DFT results

Q: What does HSE06 give for In$_2$Pd$_4$Ti$_3$HfSb$_2$ (C2)?
A: The calculated VBM–CBM gap is 0.67 eV.

Q: What does r2SCAN give for the (100) surface of Fe$_2$La$_2$O$_3$S$_2$ (I4/mmm) (5.9 Å film)?
A: The total magnetic moment per atom is 0.89 μ_B/atom.

Task: estimate the PBEsol result for neutral $\mathrm{Cd_{i}}$ in ordered CdSe$_{0.75}$Te$_{0.25}$ (P3m1) (48-atom cell, from the pure elements).
Answer: formation energy 1.41 eV

Task: estimate the HISS result for Sc3Co2RhPt6 (C2/m).
Answer: calculated VBM–CBM gap 0.00 eV

Task: estimate the r2SCAN result for neutral $\mathrm{V_{Mg}}$ (site 1 of 2) in Ni$_2$CuMg$_5$O$_8$ (P4/mmm) (32-atom cell) (remark: doubtful).
Answer: average outward displacement of the defect's nearest neighbors 0.142 Å and greatest distance moved by any host atom 0.229 Å

Task: estimate the PET-OMAD-S (machine-learned potential) result for $\mathrm{Ti_{Zr}}$ (12-fold site) in Ni$_4$Zr$_3$Si$_4$ (Immm) (1 in 9).
Answer: substitutional energy 0.40 eV

Q: What does r2SCAN give for $\mathrm{Zr_{W}}$ in WP$_2$ (Cmc2$_1$) (1 in 12)?
A: The substitutional energy is -1.17 eV.

Q: What does PBEsol give for the (100) surface of In$_2$CuPd$_8$ (C2/m) (20.0 Å film)?
A: The surface energy per unit area is 1.56 J/m^2.

Q: What does PET-MAD-S 1.6 (machine-learned potential) give for Ag$_4$Pt$_7$ (C2/m)?
A: The formation energy from the elements is -0.04 eV/atom.

Q: What does r2SCAN give for the (110) surface of Ta$_2$Ti (I4/mmm) (7.0 Å film)?
A: The work function Φ is 4.83 eV.

Task: estimate the r2SCAN result for Sn$_2$ZnAu$_3$Sc$_3$ (Amm2) (remark: doubtful: the k-mesh, or the interpolation on it, may be too coarse).
Answer: a-axis lattice constant 3.753 Å, b-axis lattice constant 13.05 Å and c 7.326 Å

Task: estimate the LDA result for a neutral H interstitial in CoNi3Ge2Si2 (Amm2) (32-atom cell, from the pure elements) (remark: doubtful: it includes the strain energy of another functional's geometry).
Answer: formation energy 0.17 eV

Task: estimate the PBEsol result for AgLaMgCa (P4mm).
Answer: a-axis lattice constant 3.775 Å and c 7.726 Å

Task: estimate the DD-r²SCANH result for Br substituting for I (site 4 of 5) in Cs2Hg3I8 (P1) (1 in 16).
Answer: calculated largest energy gap near the Fermi level 3.315 eV and calculated electronic gap between occupied and empty levels 3.315 eV

Task: estimate the PBEsol result for neutral $\mathrm{V_{S}}$ (site 3 of 3) in GaCoLa$_3$S$_7$ (P6$_3$) (24-atom cell).
Answer: net spin magnetisation per cell 2 Bohr magnetons and largest local spin magnetic moment μ$_{spin}$ 1.493 Bohr magnetons

Q: What does MACE-MPA-0 (machine-learned potential) give for Ni$_4$Rh (I4/m)?
A: The bulk modulus is 214 GPa.

Q: What does mBEEF give for the (11-20) surface of BaInGe (P3m1) (11.4 Å film)?
A: The DOS within ~0.2 eV of E$_F$ is 0.462 states/eV per atom.

Task: estimate the PBEsol result for the (110) surface of TiRu2Si (Fm-3m) (10.5 Å film).
Answer: work function Φ 4.44 eV

Task: estimate the rev-vdW-DF2 result for the (110) surface of Ag$_8$Y (I4/mmm) (12.4 Å film) (remark: doubtful: it includes the strain energy of another functional's geometry).
Answer: surface energy per unit area 0.99 J/m^2

Task: estimate the r2SCAN result for $\mathrm{Nb_{Ta}}$ in FeTa$_4$P (P4/mcc) (1 in 16).
Answer: DOS within ~0.4 eV of E$_F$ 0.755 states/eV per atom

Q: What does HSE06 give for the (100) surface of InRh$_2$La$_2$ (P4/mbm) (11.4 Å film) (remark: doubtful: it includes the strain energy of another functional's geometry)?
A: The surface energy per unit area is 1.00 J/m^2.

Task: estimate the HSE06 result for $\mathrm{Zr_{Ca}}$ in AuPtCa$_2$ (Fm$\bar{3}$m) (1 in 16).
Answer: DOS within ~0.4 eV of E$_F$ 0.416 states/eV per atom

Q: What does r2SCAN give for $\mathrm{Hg_{Ga}}$ (5-fold site) in Ga$_4$Au$_7$Y$_3$ (P$\bar{1}$) (1 in 8)?
A: The DOS within ~0.4 eV of E$_F$ is 0.457 states/eV per atom.

Task: estimate the mBEEF result for a (0001) film of La2Pt6Zn (about 12 Å thick (on the ordered crystal's own axes)).
Answer: DOS within ~0.2 eV of E$_F$ 0.239 states/eV per atom